DFT results

[DFT (r2SCAN)] RhGa₃(001) slab (P4₂/mnm): surface energy per unit area = 1.01 J/m^2
[DFT (r2SCAN)] Tc₄C(0001) slab (R3̄m): surface energy per unit area = 2.74 J/m^2
[r²SCAN+rVV10] Bi₄NiTe₃(101̄7) slab (R3m), ISPIN = 1 (remark: perhaps lowered by a distortion): surface energy per unit area = 0.37 J/m^2
[DFT (r2SCAN)] Cs₄Hg₃ZnGa₄Te₁₂(001) slab (C2/c): surface energy per unit area = 0.15 J/m^2
[r²SCAN+rVV10] Ta₂W₃Si₁₀(110) slab (I4/mmm): surface energy per unit area = 2.68 J/m^2
[DFT (r2SCAN)] MoReSi2 (P21), (010) surface: surface energy per unit area = 2.46 J/m^2
[DFT (r2SCAN)] La₄HfTiNb₂O₆N₆(100) slab (P1): surface energy per unit area = 1.30 J/m^2
[DFT (r2SCAN)] MgZrOsSn(310) slab (F4̄3m): surface energy per unit area = 1.47 J/m^2
[DFT (r2SCAN)] Be₂AlF₇(001) slab (C2): surface energy per unit area = 0.88 J/m^2
[DFT-PBEsol] Zr₈Ta₃SbO₂₆(001) slab (Pnc2): surface energy per unit area = 1.60 J/m^2
[DFT (r2SCAN)] Ca₄LaBiTa₂O₁₂(001) slab (P2₁): surface energy per unit area = 0.86 J/m^2
[DFT (r2SCAN)] HfZrRu2 (Fm-3m), (110) surface: surface energy per unit area = 2.39 J/m^2
[r²SCAN+rVV10] Hg₂Sn(011̄3) slab (P3̄m1) (remark: perhaps lowered by a distortion): surface energy per unit area = 0.47 J/m^2
[DFT-PBEsol] Sc₃GaB(221) slab (Pm3̄m): surface energy per unit area = 1.30 J/m^2
[DFT (r2SCAN)] GaSiCN(112̄0) slab (R3m): surface energy per unit area = 2.52 J/m^2
[DFT (r2SCAN)] CoGa₄(112̄6) slab (R3̄m), ISPIN = 1: surface energy per unit area = 1.10 J/m^2
[DFT (r2SCAN)] Bi₁₂SnO₂₀(110) slab (I23) (remark: may be polar): surface energy per unit area = 0.70 J/m^2
[DFT (r2SCAN)] YBi₅Ti₃MoO₁₈(11̄3) slab (P1): surface energy per unit area = 0.84 J/m^2
[r²SCAN+rVV10] AgTe (Fm-3m), (111) surface: surface energy per unit area = 0.64 J/m^2
[DFT (r2SCAN)] Li2In3Ge3 (Imm2), (031) surface: surface energy per unit area = 0.69 J/m^2
[DFT (r2SCAN)] Os₂TiAl(111) slab (P4/mmm): surface energy per unit area = 2.79 J/m^2
[DFT (r2SCAN)] Pt₇Al₃O₆(0001) slab (P3̄m1): surface energy per unit area = 1.43 J/m^2
[DFT (r2SCAN)] CaPb₅(112) slab (P4/mmm): surface energy per unit area = 0.42 J/m^2
[DFT (r2SCAN)] Zr₄MoGe₃(21̄1̄2) slab (P3̄1m): surface energy per unit area = 1.95 J/m^2